When C on O's site next to a vacancy of O in β-Ga2O3 [C2/m] (on the O site with 3 Ga neighbours at a mean 1.91 Å and the O site with 4 Ga neighbours at a mean 2.01 Å, net spin 0 μB at charge +2 and 1 μB at charge +1, in a metastable form at charge +2) is calculated with r2SCAN + one-dimensional multiphonon theory with HSE06 coupling (remark: one charge is never the lowest (negative U); the host also self-traps holes; the repulsion is overstated; such values missed their lab check badly, and real capture can be far faster), the direct multiphonon capture cross-section at 300 K (hole capture at charge +1) is 6.7e-22 cm². When an O atom (bonded to 2 In and 2 Ga; to 1 In and 2 Ga without the defect; 3.68 Å from the defect) at an O vacancy (charge +2; the missing O was bonded to 2 Ga and 1 Zn; nearest metals Ga at 2.0 Å, Zn at 2.1 Å, Zn at 2.7 Å, Ga at 3.2 Å and Ga at 3.2 Å) in amorphous 2:3:1 indium-gallium-zinc oxide is calculated with LAK on r2SCAN geometries (remark: such values missed their lab check; a learned potential made the glass; includes a lasting rearrangement of the glass), the quadrupole coupling C_Q of ¹⁷O is -2.89 MHz. When the pre-reaction complex of the gas-phase silylation RuF₅ + Si₂Cl₆ → Ru(SiCl₃)F₄ + SiCl₃F (spin-3/2 state) is calculated with PW6B95-D3(BJ)//ωB97X-D3(BJ) (remark: not checked against measurements), the enthalpy at 298 K relative to the separated reactants is -78.2 kJ/mol. When one impact of a neutral 50 eV Ne atom on clean Si(100)-p(2×2) with buckled dimers (perpendicular incidence, nominal impact point 0.1 Å from the topmost Si, incidence axis 0.10 Å from Si in the top layer and 1.82 Å from Si 1.4 Å below that layer, T_s = 0 K) is calculated with r2SCAN molecular dynamics (remark: not checked against measurements; the pseudopotentials make the closest collision's repulsion too low; the slab is thin for this impact; not converged with the k-mesh; one trajectory, not a mean), the number of the slab's bonds left broken (between the atoms that remain, after relaxing) is 14 and the number of new bonds in the slab (between the atoms that remain, after relaxing) is 21. We ran rev-vdW-DF2 on r2SCAN+rVV10 geometries on one Ne atom in TiSi₂O₆ in non-crystalline form (at one cell's bottleneck, in a ring of 3 Ti, 4 Si and 7 O atoms, centred 2.04 Å from the nearest atom of the undisturbed glass, closest contact Ne to O 2.32 Å) (remark: not checked against measurements; a learned potential made the glass) and found that its barrier to permeation (highest point of the easiest path through the glass, relative to the free gas) is 0.49 eV and its barrier to diffusion (highest point of the easiest path through the glass, relative to the lowest site) is 0.60 eV. When lead substituting for arsenic (Pb_As) in alpha-As₂Te₃ [C2/m] (4i lattice site bonded to 3 Te, mean bond length 2.67 Å, formation energies referenced to the elements in their standard phases) is calculated with hybrid DFT (HSE06) (remark: not checked against measurements), the formation energy with Fermi level in mid gap is -0.61 eV, the most stable charge with Fermi level in mid gap is -1 e and the formation energy with Fermi level at valence band top (charge -1) is -0.24 eV. When Hf₀.₅Zr₀.₅O₂ + 12.5 at.% Ga (cation basis), orthorhombic Pbca, antipolar, with 3.12% of O sites empty to balance the dopant charge (epitaxially strained to the (111) plane of the polar phase at +2% biaxial strain, in its own lowest-energy orientation, single Hf₁₄Zr₁₄Ga₄O₆₂ SQS) is calculated with r2SCAN+rVV10 (remark: not checked against measurements; the polar phase is strongly distorted), the energy relative to the polar Pca21 film is 40.0 meV per formula unit. When an O atom (bonded to 1 In, 1 Ga and 1 Zn; 2.68 Å from the defect) at an O vacancy (charge +2; the missing O was bonded to 1 Ga and 3 Zn; nearest metals Zn at 2.0 Å, Zn at 2.5 Å, Zn at 2.8 Å, Zn at 2.8 Å and Ga at 3.0 Å) in amorphous 1:3:6 indium-gallium-zinc oxide is calculated with LAK on r2SCAN geometries (remark: such values missed their lab check; a learned potential made the glass; includes a lasting rearrangement of the glass), the quadrupole coupling C_Q of ¹⁷O is 6.08 MHz. When the etch step (*Ge)3GeI + I2(g) → (*Ge)2GeI2 + *GeI (I2 breaking the Ge-Ge back bond) on Ge(111), with one H on each top Ge atom (1.25 nm² cell) is calculated with HSE06-D3(BJ)//r2SCAN+rVV10 with a ωB97M-V cluster correction (remark: not checked against measurements), the adsorption energy before reaction (negative if bound) is -0.36 eV. When an O atom (bonded to 2 In and 2 Zn; 3.49 Å from the defect) at an O vacancy holding two H (charge +2; as one H on metal and a hydroxyl; the missing O was bonded to 2 In and 2 Zn; nearest metals Zn at 1.9 Å, In at 2.1 Å, Zn at 2.6 Å, In at 3.0 Å and In at 3.6 Å) in amorphous oxide of In and Zn in the atomic ratio 1:1 is calculated with HSE06 on r2SCAN geometries (remark: such values missed their lab check; a learned potential made the glass), the quadrupole coupling C_Q of ¹⁷O is 3.17 MHz. We ran rev-vdW-DF2 on the band of the symmetric N-C stretch of CH3 bonded to N (mixed with the motion of the slab's own bonds; 4 modes per cell) at the reacting site after the step C-H* + Hf(NMe2)4 → C-Hf(NMe2)3* + HNMe2 on diamond(111), with one H on each top C atom (0.9 nm² cell) (remark: not checked against measurements; the product may have lower forms; less sure, as it couples to atoms that were held) and found that its infrared intensity (per cell, field normal to the surface) is 19 km/mol. We ran r2SCAN+rVV10 on La,Ce-codoped polar orthorhombic (Pca2_1) Hf₀.₅Zr₀.₅O₂ with La on 6.25% and Ce on 3.12% of the cation sites and compensating vacancies on 1.56% of the O sites (fully relaxed at zero stress, one Zr₁₅Hf₁₄La₂CeO₆₃ special quasirandom structure, uniform switching path that exchanges the polar and spacer layers) (remark: not checked against measurements) and found that its switching barrier is 45.1 meV per formula unit, its energy of the reversed state relative to the start, with the dopants left in place is 17.6 meV per formula unit and its spontaneous polarization (half the charge switched along c) is 44.7 μC/cm².